Calculated properties

According to RPBE//rev-vdW-DF2, cyclo[C(CHC)CCHCHCH](ads) → CCHCHCHCCHC(ads) on Rh(211) has an ETS − EIS, with the adsorbed reactant as initial state of 0.99 eV. At the RPBE//rev-vdW-DF2 level, the dissociation of adsorbed SiH₂F into adsorbed SiHF and H on Mo(110) shows an ETS − EIS, with the adsorbed reactant as initial state of 0.14 eV. At the optB88-vdW//rev-vdW-DF2 level, the elementary step CCCCC* + * → CCCC* + C* on Ir(211) (remark: the same calculation in rev-vdW-DF2 missed its lab check) shows an ETS − EIS, with the adsorbed reactant as initial state of 1.41 eV. According to rev-vdW-DF2, the reaction RuCl2(CO)* → RuCl2* + CO* on Ru(0001) (remark: this method missed its lab check) has an ETS − EIS, with the adsorbed reactant as initial state of 0.15 eV. At the RPBE//rev-vdW-DF2 level, *CH₃NC(CH₃)NCH₂ → *CH₃NC(CH₃)NCH + *H on the Al/Co-terminated CoAl(110) facet (remark: the top lies below the separated reactants or products) shows an ETS − EIS, with the adsorbed reactant as initial state of -0.05 eV and a transition-state level on the energy profile, with the gas-phase reactant as zero of -1.27 eV. According to RPBE//rev-vdW-DF2, CCCCC(a) → CCCC(a) + C(a) on TiAl(110) (γ phase, Al-terminated) (remark: the saddle has no imaginary mode on a rigid slab) has an ETS − EIS, with the adsorbed reactant as initial state of 1.84 eV. At the rev-vdW-DF2 level, scission of surface-bound CHCHCHCHC into surface-bound CHCHCH and CHC on the Al/Ni termination of NiAl(110) (remark: this method missed its lab check) shows an ETS − EIS, with the adsorbed reactant as initial state of 1.30 eV. According to rev-vdW-DF2, the splitting of surface-bound Ta(HCl)(NH)Cl₄ into surface-bound Ta(NH)Cl₄ and HCl on the nitrogen-terminated (101̄1) face of the epsilon phase of TaN (remark: this method missed its lab check; a lower path, on which other bonds change too, may exist; a reactant or product has no intact minimum; further bonds break past the saddle) has an ETS − EIS, with the adsorbed reactant as initial state of 0.59 eV. According to RPBE//rev-vdW-DF2, the dissociation of adsorbed SiH(CH₃)₃ into adsorbed Si(CH₃)₃ and H on Co(0001) (remark: the path may rise further; it probably has a faster way to split; only an estimate, as no saddle converged; the reactant is unbound in this method, so this means little) has an ETS − EIS, with the adsorbed reactant as initial state of 0.69 eV. According to RPBE//rev-vdW-DF2, the reaction Ti(N(CH3)2)2(Cp)* → Ti(N(CH3)2)2* + (Cp)* on Al-terminated Al3Ti(110) (remark: the saddle has no imaginary mode on a rigid slab; a much lower path may exist; DFT didn't follow the whole path) has an ETS − EIS, with the adsorbed reactant as initial state of 1.59 eV. At the rev-vdW-DF2 level, dissociation of adsorbed SiCl₃I into SiCl₃* and I* on Si-terminated TaSi₂(101̄2) (remark: this method missed its lab check) shows an ETS − EIS, with the adsorbed reactant as initial state of 0.23 eV and a transition-state level on the energy profile, with the gas-phase reactant as zero of -0.26 eV. According to optB88-vdW//rev-vdW-DF2, the formation of SiI* and an adsorbed hydrogen atom from SiHI* on silicon-terminated C49-type TiSi₂(021) (Miller indices for a < c < b) (remark: the same calculation in rev-vdW-DF2 missed its lab check) has an ETS − EIS, with the adsorbed reactant as initial state of 0.36 eV. At the rev-vdW-DF2 level, the dissociation of adsorbed CH₂C(O)CHN(CH₂)CH₂O into adsorbed CH₂N(CH₂)CHC(CH₂)O and O on Cu(111) (remark: this method missed its lab check) shows an ETS − EIS, with the adsorbed reactant as initial state of 0.64 eV. According to r2SCAN+rVV10//rev-vdW-DF2, the SiCl₃F* → SiCl₃* + F* step on the Si-terminated RhSi(011) slab (MnP prototype, axes b < a < c) (remark: the same calculation in rev-vdW-DF2 missed its lab check; further bonds break past the saddle) has an ETS − EIS, with the adsorbed reactant as initial state of 0.93 eV and a transition-state level on the energy profile, with the gas-phase reactant as zero of 0.45 eV.